Computed values

CsTlCdTiO4 in I-4 by DFT-r2SCAN => calculated band gap 3.2 eV
Ti3Co2Al in P4/mmm by DFT-r2SCAN (remark: doubtful: it includes the strain energy of another functional's geometry) => formation energy -0.4 eV per atom
Sn2SSe3 in Pmn2_1 by HSEsol => calculated smallest direct gap 1.381 eV, hole mass (harmonic mean over directions) 0.458 m_e
CsKPdH2 in I4mm, Va_{H}^0 defect (5-fold site), simulation box of 25 atoms by DFT-r2SCAN => net spin moment of the cell 0.999 μB, largest spin moment on one atom 0.181 μB
ZrMnGa5 in P4/mmm by SOGGA11 => density of states within about 0.4 eV of the Fermi level 0.585 states/eV per atom, largest spin moment on one atom 0.002 μB
Na2Sb2SeS3 in Pm by PET-OMat-S (machine-learned potential) => formation energy -0.6 eV per atom
K3Na3Cd3SnPb2S12 in C2 by DFT-PBEsol (remark: doubtful: it relaxed to a cell whose proportions differ from the given one's by over 8%) => onset of strong absorption (10 per μm) 1.959 eV, reflectance at 589 nm 26.85 %, refractive index at 589 nm 2.866, extinction coefficient at 589 nm 0.852, refractive index at 193 nm 1.953, extinction coefficient at 193 nm 1.593
ZrRhZnIn in F-43m, neutral Rh vacancy, 32-atom cell, from the pure elements by DFT (LDA) => formation energy 2.0 eV
Mn3CoFe6Ni6 in I4mm by MEAM (force field) => transverse speed of sound in a polycrystal 2.714 km/s, elastic Debye temperature 401.3 K
Sr2Ni4Ga3Sn in C222, Tl_{Ga} defect (4-fold site), 1 out of 9 by DFT (LDA) (remark: doubtful: it includes the strain energy of another functional's geometry) => substitution energy 0.8 eV
V2Co2Au in P4/mbm by MACE-MPA-0 (machine-learned potential) (remark: without LO-TO splitting) => highest zone-center phonon 249 cm⁻¹
Ba2SnIn in Cm by DFT-r2SCAN => volume 47 Å³ per atom
In4TeS3 in Pm, Ge_{In} defect (site 3 of 4), x_Ge = 6.25% by DFT (LDA) (remark: doubtful: the moment doesn't fit the electron count, so bands are partly filled on this k-mesh) => net spin moment of the cell 0.677 μB, largest spin moment on one atom 0.077 μB
CaAuBi in Cmc2_1, Ge_{Bi} defect, 1 out of 8 by DFT-HSE06 => density of states within about 0.4 eV of the Fermi level 0.119 states/eV per atom
Cd2ZnTe3 in P1 by vdW-DF3-opt1 => calculated widest gap near the Fermi level 0.641 eV, calculated gap between filled and empty levels 0.641 eV
Au3AgZn4 in R-3m by DFT-r2SCAN => volume 16 Å³ per atom
Ba3SnTe4 in Pmm2 by PBEsol0 => calculated band gap 2.2 eV
AgNCO in P2_1/m, Pd_{Ag} defect, 1 out of 8 by PBEsol0 => calculated gap between filled and empty levels 2.762 eV, net spin moment of the cell 1 μB, largest spin moment on one atom 0.596 μB
K2IClF2 in I4mm by DFT-HSE06 => density 2.949 g/cm³, mean distance to the nearest neighbour 2.476 Å, mean distance from I to its 2 nearest neighbours 2.364 Å
TiNiGe half-Heusler by HISS => volume 14 Å³ per atom
Ac3O4I in P4/mmm, Te_{I} defect, 1 out of 4 by r2SCAN+D3(BJ)-ATM => substitution energy 2.4 eV
Ti2NbB4 in Immm by DFT-r2SCAN => density of states within about 0.4 eV of the Fermi level 0.286 states/eV per atom
TaWSSe3 in P3m1, Va_{W}^0 defect (next to 6 Se), simulation box of 36 atoms by DFT-r2SCAN => density of states within about 0.4 eV of the Fermi level 0.549 states/eV per atom
CdHgZnSe3 in P3m1, Cu_{Zn} defect (site 1 of 2), 1 out of 6 by DFT-r2SCAN => net spin moment of the cell 0.990 μB, largest spin moment on one atom 0.279 μB